Ca2Bi [I4/mmm], (101) surface, ending in Ca over Ca and Bi, from the bulk band edges by HSE06 => IP 3.0 eV
titanite-type CaGe2O5(110) surface [C2/c, #15], O termination above CaGeO, from the bulk band edges by HSE06 => IP 8.7 eV
monoclinic Na2CoGeO4(011) surface [Pc, #7], half a plane of Na termination above Na and O, from the bulk band edges by r²SCAN+U => IP 4.1 eV
Li4Ga3Si3O12Br [P-43n], (211) surface, ending in O (out of LiO) over half a plane of Li and O, from the bulk band edges by r²SCAN => IP 8.0 eV
trigonal ordered ZnTe0.8Se0.2(10-10) surface [P3m1, #156], Zn5Te5 termination above Zn5Te3Se2, from the bulk band edges by HSE06 => IP 5.6 eV
orthorhombic Ca2HfS4(010) surface [Cmmm, #65], half a plane of HfS2 termination above S, from the bulk band edges by HSE06 => IP 6.7 eV
hexagonal BeO(10-10) surface [P6_3/m, #176], BeO termination above Be, from the bulk band edges by r²SCAN => IP 7.7 eV
trigonal Ho2CF2(0001) surface [P-3m1, #164], F termination above Ho, from the bulk band edges by r²SCAN (remark: 4f levels left out) => IP 4.0 eV
kesterite Cu2BeSnSe4(110) surface, half a plane of Se termination above CuBe, from the bulk band edges by r²SCAN => IP 5.6 eV
Ca4Bi2O [I4/mmm], (110) surface, ending in half a plane of Ca over Ca2Bi2O, from the bulk band edges by HSE06 => IP 2.7 eV
tetragonal AgCu2PS4(001) surface [I-42m, #121], half a plane of Cu termination above 2 S, from the bulk band edges by HSE06 => IP 5.6 eV
Cs2GeSe4 [C2/m], (001) surface, ending in Se over Cs, from the bulk band edges by r²SCAN+rVV10 => IP 4.7 eV
InS [I4/mmm], (211) surface, ending in S over In, from the bulk band edges by HSE06 => IP 4.9 eV
monoclinic Ba12FeSi3S20(100) surface [Pm, #6], S termination above 2 Ba, from the bulk band edges by r²SCAN+rVV10 => IP 4.8 eV
rhombohedral Ca2YSbO6(01-12) surface [R-3, #148], CaO termination above CaO, from the bulk band edges by r²SCAN => IP 5.1 eV
orthorhombic KNd2CuS4(100) surface [Cmcm, #63], KNd2CuS4 termination above KNd2CuS4, from the bulk band edges by r²SCAN (remark: 4f levels left out) => IP 4.4 eV